CoNi5(1 0 1) slab [#123], 4.8 Å film
functional: PBEsol+DMFT
largest paramagnetic-state d-shell local moment at long times: 1.356 μ_B
largest unscreened (instantaneous) d-shell local moment: 1.791 μ_B
ratio of the quasiparticle effective mass to the band mass: 3.647

ScNiAlN [#129]
functional: PBEsol+DMFT
largest paramagnetic-state d-shell local moment at long times: 0.065 μ_B
largest unscreened (instantaneous) d-shell local moment: 0.945 μ_B
ratio of the quasiparticle effective mass to the band mass: 1.183

Fe8N, thin film exposing the (101) face, about 8 Å thick, with Mn for the outermost Fe
functional: PBEsol+DMFT
largest paramagnetic-state d-shell local moment at long times: 3.524 μ_B
largest unscreened (instantaneous) d-shell local moment: 3.692 μ_B

MnAu3 [#194]
functional: PBEsol+DMFT
remark: not the ground state
largest paramagnetic-state d-shell local moment at long times: 3.914 μ_B
largest unscreened (instantaneous) d-shell local moment: 3.991 μ_B

Ta4VMo [I4/mmm]
functional: PBEsol+DMFT
largest paramagnetic-state d-shell local moment at long times: 0.599 μ_B
largest unscreened (instantaneous) d-shell local moment: 1.941 μ_B
ratio of the quasiparticle effective mass to the band mass: 1.188

MgPdF4(0 1 0) slab [#65], 6.7 Å film
functional: PBEsol+DMFT
largest paramagnetic-state d-shell local moment at long times: 1.867 μ_B
largest unscreened (instantaneous) d-shell local moment: 1.902 μ_B

NbV3Cr2Co2 [I4mm]
functional: PBEsol+DMFT
largest paramagnetic-state d-shell local moment at long times: 0.495 μ_B
largest unscreened (instantaneous) d-shell local moment: 1.907 μ_B
ratio of the quasiparticle effective mass to the band mass: 1.545

GdFe2B2 [#139]
functional: PBEsol+DMFT
largest paramagnetic-state d-shell local moment at long times: 0.444 μ_B
largest unscreened (instantaneous) d-shell local moment: 1.742 μ_B

La2PdGa [P4/mmm]
functional: PBEsol+DMFT
largest paramagnetic-state d-shell local moment at long times: 0.013 μ_B
largest unscreened (instantaneous) d-shell local moment: 0.739 μ_B
ratio of the quasiparticle effective mass to the band mass: 1.005

ZrNi2Si2 [#69]
functional: PBEsol+DMFT
largest paramagnetic-state d-shell local moment at long times: 0.050 μ_B
largest unscreened (instantaneous) d-shell local moment: 0.966 μ_B
ratio of the quasiparticle effective mass to the band mass: 1.142

Fe2PtPdNi2 [#123]
functional: PBEsol+DMFT
largest paramagnetic-state d-shell local moment at long times: 2.632 μ_B
largest unscreened (instantaneous) d-shell local moment: 2.830 μ_B

rock-salt CdSe, manganese at the cadmium position, 1 in 16
functional: PBEsol+DMFT
largest paramagnetic-state d-shell local moment at long times: 4.460 μ_B
largest unscreened (instantaneous) d-shell local moment: 4.505 μ_B

Mn23C6 [#225]
functional: PBEsol+DMFT
largest paramagnetic-state d-shell local moment at long times: 1.227 μ_B
largest unscreened (instantaneous) d-shell local moment: 2.361 μ_B

Sr3Fe2GaO9 [#164]
functional: PBEsol+DMFT
largest paramagnetic-state d-shell local moment at long times: 3.353 μ_B
largest unscreened (instantaneous) d-shell local moment: 3.566 μ_B

IrNi5 [P-62m], (10-10) surface, 7.5 Å film
functional: PBEsol+DMFT
largest paramagnetic-state d-shell local moment at long times: 0.558 μ_B
largest unscreened (instantaneous) d-shell local moment: 1.064 μ_B
ratio of the quasiparticle effective mass to the band mass: 2.184

VMo2S4 [#2], chromium at the vanadium position, 1 in 4
functional: PBEsol+DMFT
largest paramagnetic-state d-shell local moment at long times: 3.102 μ_B
largest unscreened (instantaneous) d-shell local moment: 3.385 μ_B

Nb3MnS6 [#182], chromium at the manganese position, 1 in 4
functional: PBEsol+DMFT
largest paramagnetic-state d-shell local moment at long times: 4.281 μ_B
largest unscreened (instantaneous) d-shell local moment: 4.348 μ_B

Ti2IrAl3 [#194]
functional: PBEsol+DMFT
largest paramagnetic-state d-shell local moment at long times: 0.421 μ_B
largest unscreened (instantaneous) d-shell local moment: 1.666 μ_B

chalcopyrite CdSiAs2, niobium at the cadmium position, 1 in 10
functional: PBEsol+DMFT
largest paramagnetic-state d-shell local moment at long times: 1.579 μ_B
largest unscreened (instantaneous) d-shell local moment: 2.143 μ_B

TlFeSe2 [C2/m], (100) surface, 10.3 Å film
functional: PBEsol+DMFT
remark: not the ground state
largest paramagnetic-state d-shell local moment at long times: 0.943 μ_B
largest unscreened (instantaneous) d-shell local moment: 2.042 μ_B
ratio of the quasiparticle effective mass to the band mass: 2.091

Ti3Nb [Amm2]
functional: PBEsol+DMFT
largest paramagnetic-state d-shell local moment at long times: 0.232 μ_B
largest unscreened (instantaneous) d-shell local moment: 1.765 μ_B
ratio of the quasiparticle effective mass to the band mass: 1.212

Zr2NiCu [P21/m]
functional: PBEsol+DMFT
largest paramagnetic-state d-shell local moment at long times: 0.045 μ_B
largest unscreened (instantaneous) d-shell local moment: 1.055 μ_B
ratio of the quasiparticle effective mass to the band mass: 1.046

MgLa2MnO6(11-20) slab [#148], 5.5 Å film
functional: PBEsol+DMFT
largest paramagnetic-state d-shell local moment at long times: 2.877 μ_B
largest unscreened (instantaneous) d-shell local moment: 3.088 μ_B

D03 Fe3Ge, silver at the germanium position, 1 in 8
functional: PBEsol+DMFT
largest paramagnetic-state d-shell local moment at long times: 2.421 μ_B
largest unscreened (instantaneous) d-shell local moment: 2.662 μ_B

Zr3Ti2Ag [P4/mmm], (110) surface, 8.7 Å film
functional: PBEsol+DMFT
largest paramagnetic-state d-shell local moment at long times: 0.297 μ_B
largest unscreened (instantaneous) d-shell local moment: 1.694 μ_B
ratio of the quasiparticle effective mass to the band mass: 1.104

Mo3VS5Se3 [#156], neutral selenium self-interstitial, 36-atom cell
functional: PBEsol+DMFT
largest paramagnetic-state d-shell local moment at long times: 0.494 μ_B
largest unscreened (instantaneous) d-shell local moment: 1.848 μ_B

MoGaO3 [C2/c]
functional: PBEsol+DMFT
remark: not the ground state
largest paramagnetic-state d-shell local moment at long times: 2.788 μ_B
largest unscreened (instantaneous) d-shell local moment: 2.943 μ_B

TlFeBr3 [Pnma], (010) surface, 3.8 Å film
functional: PBEsol+DMFT
largest paramagnetic-state d-shell local moment at long times: 3.835 μ_B
largest unscreened (instantaneous) d-shell local moment: 3.858 μ_B

LaNiO2 [#123], barium at the lanthanum position, 1 in 8
functional: PBEsol+DMFT
largest paramagnetic-state d-shell local moment at long times: 0.626 μ_B
largest unscreened (instantaneous) d-shell local moment: 1.066 μ_B

FeCo4Pd5PtCu [Pm]
functional: PBEsol+DMFT
largest paramagnetic-state d-shell local moment at long times: 2.874 μ_B
largest unscreened (instantaneous) d-shell local moment: 3.010 μ_B

Al2TaNbO8 [C2], neutral O vacancy (site 2 of 4), 24-atom cell
functional: PBEsol+DMFT
largest paramagnetic-state d-shell local moment at long times: 0.003 μ_B
largest unscreened (instantaneous) d-shell local moment: 1.381 μ_B

Au5Sn [R32], Fe substituting for Au (next to 9 Au and 3 Sn), 1 in 20
functional: PBEsol+DMFT
largest paramagnetic-state d-shell local moment at long times: 2.807 μ_B
largest unscreened (instantaneous) d-shell local moment: 2.885 μ_B